Simulation summary

Q: What does r²SCAN give for iron antimonate in P2/c, No. 13?
A: The formation energy is -1.59 eV/atom.

Task: estimate the r²SCAN result for potassium hexafluoroiodate in R3, No. 146.
Answer: formation energy -2.03 eV/atom

Q: What does r²SCAN give for TlAl2AsO6 in P312?
A: The formation energy is -2.23 eV/atom.

Q: What does r²SCAN give for MgNi$_{2}$Sn$_{2}$ in P-3m1, No. 164?
A: The formation energy is -0.24 eV/atom.

Task: estimate the r²SCAN result for NaSrTc$_{2}$O$_{6}$ in I-42m, No. 121.
Answer: formation energy -2.10 eV/atom

Task: estimate the r2SCAN+U result for Cd$_{3}$CoO$_{5}$ in P4/nmm, No. 129.
Answer: formation energy -1.11 eV/atom

Q: What does r²SCAN give for EuGa$_{3}$ in Pm-3m, No. 221?
A: The formation energy is -0.39 eV/atom.

Task: estimate the r²SCAN result for ScPtSn in P-62m, No. 189.
Answer: formation energy -1.07 eV/atom